Calculated properties

| Crystal | Case | Theory | Remark | Relative energy with respect to the ferroelectric Pca2_1 film [meV per formula unit] |
|---|---|---|---|---|
| Ca:HfO2 in the antipolar Pbca phase, 6.25 cation% Ca, with compensating V_O on 3.12% of O sites | clamped to the polar phase's (111) plane at 0% biaxial strain, in its own lowest orientation, one quasi-random Hf30Ca2O62 cell | PBEsol | not checked against measurements | -16.8 |
| Sr-doped tetragonal (P42/nmc) Hf0.5Zr0.5O2 with Sr on 3.12% of cation sites and compensating vacancies on 1.56% of O sites | clamped to the polar phase's (111) plane at -3% biaxial strain, in its own lowest orientation, one quasi-random Zr16Hf15SrO63 cell | LDA | the same calculation in r2SCAN+rVV10 missed its lab check; the tetragonal cell is distorted, and is tetragonal only on average | -16.0 |